We ran rev-vdW-DF2 on AlCoCl6 [C2] and found that its mean atomic volume is 20.9 A^3/atom.